C6H4Cu2N2S2 [Ama2] | r2SCAN+rVV10 | electron effective mass for density of states calculations: 1.8 m0 | effective DOS N_c (T = 300 K): 6e+19 cm^-3 | energy of the next conduction band above the lowest one: 0.03 eV | m_h*: 1.2 m0 | valence-band density-of-states effective mass: 2.0 m0 | effective valence band density of states (300 K): 7.2e+19 cm^-3
8H-CdI2 [P3m1] | r2SCAN+rVV10 | electron effective mass for density of states calculations: 1.7 m0 | effective DOS N_c (T = 300 K): 5.7e+19 cm^-3 | energy of the next conduction band above the lowest one: 0.04 eV | m_h*: 1.3 m0 | valence-band density-of-states effective mass: 5.2 m0 | effective valence band density of states (300 K): 3e+20 cm^-3
MoCdTeO6 [P-421m] | r2SCAN+rVV10 | electron effective mass for density of states calculations: 5.5 m0 | effective DOS N_c (T = 300 K): 3.3e+20 cm^-3 | energy of the next conduction band above the lowest one: 0.00 eV | m_h*: 3.8 m0 | valence-band density-of-states effective mass: 13 m0 | effective valence band density of states (300 K): 1.2e+21 cm^-3
CsHPO3F [P-1] | r²SCAN | electron effective mass for density of states calculations: 0.49 m0 | effective DOS N_c (T = 300 K): 8.7e+18 cm^-3 | energy of the next conduction band above the lowest one: 2.15 eV | m_h*: 9.4 m0 | valence-band density-of-states effective mass: 10 m0 | effective valence band density of states (300 K): 8.3e+20 cm^-3
CrCdO4 [C2/m] | r²SCAN | electron effective mass for density of states calculations: 3.7 m0 | effective DOS N_c (T = 300 K): 1.8e+20 cm^-3 | energy of the next conduction band above the lowest one: 0.13 eV | m_h*: 4.5 m0 | valence-band density-of-states effective mass: 4.5 m0 | effective valence band density of states (300 K): 2.4e+20 cm^-3
SrWF6 [P-1] | r2SCAN+U | electron effective mass for density of states calculations: 21 m0 | effective DOS N_c (T = 300 K): 2.4e+21 cm^-3 | energy difference from the first conduction band to the next with the same spin: 0.99 eV | valence-band density-of-states effective mass: 24 m0 | effective valence band density of states (300 K): 2.9e+21 cm^-3 | energy offset ΔE to the next same-spin valence band: 0.13 eV
TiBa2Te4 [P21/m] | r2SCAN+rVV10 | electron effective mass for density of states calculations: 3.2 m0 | effective DOS N_c (T = 300 K): 1.4e+20 cm^-3 | energy of the next conduction band above the lowest one: 0.05 eV | m_h*: 0.75 m0 | valence-band density-of-states effective mass: 2.2 m0 | effective valence band density of states (300 K): 8.2e+19 cm^-3
SrBaOTe [Cmcm] | r2SCAN+rVV10 | electron effective mass for density of states calculations: 0.93 m0 | effective DOS N_c (T = 300 K): 2.2e+19 cm^-3 | energy of the next conduction band above the lowest one: 0.00 eV | m_h*: 0.53 m0 | valence-band density-of-states effective mass: 0.81 m0 | effective valence band density of states (300 K): 1.8e+19 cm^-3
PaMg2Tl3S6 [C2/m] | r²SCAN | electron effective mass for density of states calculations: 3.4 m0 | effective DOS N_c (T = 300 K): 1.6e+20 cm^-3 | energy of the next conduction band above the lowest one: 0.10 eV | m_h*: 0.74 m0 | valence-band density-of-states effective mass: 1.1 m0 | effective valence band density of states (300 K): 2.9e+19 cm^-3
C14H8Cd3N10S6 [P-1] | r2SCAN+rVV10 | electron effective mass for density of states calculations: 13 m0 | effective DOS N_c (T = 300 K): 1.2e+21 cm^-3 | energy of the next conduction band above the lowest one: 0.07 eV | m_h*: 13 m0 | valence-band density-of-states effective mass: 9.6 m0 | effective valence band density of states (300 K): 7.4e+20 cm^-3
Nb8Fe3MnO24 [P1] | r2SCAN+U | electron effective mass for density of states calculations: 3.9 m0 | effective DOS N_c (T = 300 K): 1.9e+20 cm^-3 | energy difference from the first conduction band to the next with the same spin: 0.00 eV | separation between the spin-up and spin-down conduction band minima: 0.11 eV | m_h*: 33 m0 | valence-band density-of-states effective mass: 8.7 m0
Mg2RbCl5 [Cmcm] | r2SCAN+rVV10 | electron effective mass for density of states calculations: 0.43 m0 | effective DOS N_c (T = 300 K): 7e+18 cm^-3 | energy of the next conduction band above the lowest one: 0.66 eV | m_h*: 1.7 m0 | valence-band density-of-states effective mass: 5.4 m0 | effective valence band density of states (300 K): 3.1e+20 cm^-3
PuNa2CsCl6 [R3] | r2SCAN+rVV10 | electron effective mass for density of states calculations: 15 m0 | effective DOS N_c (T = 300 K): 1.5e+21 cm^-3 | energy difference from the first conduction band to the next with the same spin: 0.05 eV | separation between the spin-up and spin-down conduction band minima: 1.65 eV | valence-band density-of-states effective mass: 24 m0 | effective valence band density of states (300 K): 3e+21 cm^-3
TeS2 [C2] | r2SCAN+rVV10 | electron effective mass for density of states calculations: 1.4 m0 | effective DOS N_c (T = 300 K): 4.2e+19 cm^-3 | energy of the next conduction band above the lowest one: 0.26 eV | m_h*: 0.48 m0 | valence-band density-of-states effective mass: 2.0 m0 | effective valence band density of states (300 K): 6.9e+19 cm^-3
AlLaCaO4 [I4mm] | r²SCAN | electron effective mass for density of states calculations: 0.69 m0 | effective DOS N_c (T = 300 K): 1.4e+19 cm^-3 | energy of the next conduction band above the lowest one: 1.67 eV | m_h*: 1.5 m0 | valence-band density-of-states effective mass: 3.6 m0 | effective valence band density of states (300 K): 1.7e+20 cm^-3
Hg2Zn2O2(SO4)2·H2O [Pbcm] | r²SCAN | electron effective mass for density of states calculations: 0.53 m0 | effective DOS N_c (T = 300 K): 9.7e+18 cm^-3 | energy of the next conduction band above the lowest one: 0.28 eV | m_h*: 6.6 m0 | valence-band density-of-states effective mass: 7.5 m0 | effective valence band density of states (300 K): 5.2e+20 cm^-3
Cu2O [Pn-3m] | r²SCAN | electron effective mass for density of states calculations: 0.94 m0 | effective DOS N_c (T = 300 K): 2.3e+19 cm^-3 | energy of the next conduction band above the lowest one: 0.65 eV | m_h*: 1.6 m0 | valence-band density-of-states effective mass: 3.7 m0 | effective valence band density of states (300 K): 1.8e+20 cm^-3; vs lab value: hole mass = 0.7 m_e
LiC4PN4F2 [Pbcm] | r²SCAN | electron effective mass for density of states calculations: 3.5 m0 | effective DOS N_c (T = 300 K): 1.6e+20 cm^-3 | energy of the next conduction band above the lowest one: 0.00 eV | m_h*: 15 m0 | valence-band density-of-states effective mass: 16 m0 | effective valence band density of states (300 K): 1.6e+21 cm^-3
RbTlCa2F6 [Fm-3m] | r²SCAN | electron effective mass for density of states calculations: 2.2 m0 | effective DOS N_c (T = 300 K): 8.4e+19 cm^-3 | energy of the next conduction band above the lowest one: 0.81 eV | m_h*: 2.1 m0 | valence-band density-of-states effective mass: 9.1 m0 | effective valence band density of states (300 K): 6.9e+20 cm^-3
CoBaSbO5 [C2/c] | r2SCAN+U | electron effective mass for density of states calculations: 7.2 m0 | effective DOS N_c (T = 300 K): 4.9e+20 cm^-3 | energy difference from the first conduction band to the next with the same spin: 0.00 eV | m_h*: 3.3 m0 | valence-band density-of-states effective mass: 4.4 m0 | effective valence band density of states (300 K): 2.3e+20 cm^-3
KAs2 [C2/m] | r2SCAN+rVV10 | electron effective mass for density of states calculations: 0.26 m0 | effective DOS N_c (T = 300 K): 3.3e+18 cm^-3 | energy of the next conduction band above the lowest one: 0.35 eV | m_h*: 0.57 m0 | valence-band density-of-states effective mass: 0.92 m0 | effective valence band density of states (300 K): 2.2e+19 cm^-3
K2LiBO3 [C2] | r²SCAN | electron effective mass for density of states calculations: 0.54 m0 | effective DOS N_c (T = 300 K): 1e+19 cm^-3 | energy of the next conduction band above the lowest one: 1.86 eV | m_h*: 11 m0 | valence-band density-of-states effective mass: 17 m0 | effective valence band density of states (300 K): 1.8e+21 cm^-3
C6H4BCl3N2Se [C2/m] | r2SCAN+rVV10 | electron effective mass for density of states calculations: 5.3 m0 | effective DOS N_c (T = 300 K): 3e+20 cm^-3 | energy of the next conduction band above the lowest one: 0.25 eV | m_h*: 3.0 m0 | valence-band density-of-states effective mass: 4.3 m0 | effective valence band density of states (300 K): 2.3e+20 cm^-3
NiCaSi4O10 [P2] | r2SCAN+U | electron effective mass for density of states calculations: 16 m0 | effective DOS N_c (T = 300 K): 1.5e+21 cm^-3 | energy difference from the first conduction band to the next with the same spin: 0.00 eV | separation between the spin-up and spin-down conduction band minima: 1.48 eV | m_h*: 13 m0 | valence-band density-of-states effective mass: 7.3 m0